DFT results

Q: What does DFT-r2SCAN give for an In atom (bonded to 5 O; 3.93 Å from the defect) at an O vacancy holding two H (charge 0; as two H on metals; the missing O was bonded to 2 In, 1 Ga and 1 Zn; nearest metals Zn at 2.0 Å, Ga at 2.4 Å, In at 2.5 Å, In at 2.5 Å and Ga at 3.3 Å) in amorphous InGaZnO4 of low density (4.75 g/cm³) (remark: not checked against measurements; a learned potential made the glass; with the core hole its sign may differ)?
A: The initial-state contribution to the In 1s binding energy shift from the average over In atoms in the defect-free film is 0.22 eV and the change in the atom's initial-state In 1s binding energy on introducing the defect is 0.06 eV.